First-principles data

Calculations on HgPtCl6 in No. 12 with r2SCAN+D3(BJ) (remark: doubtful) yield a conduction-band effective mass of 1.38 mₑ.
With DFT (PBEsol), we obtain for scandium orthoniobate in No. 88 a conduction-band effective mass of 1.74 mₑ.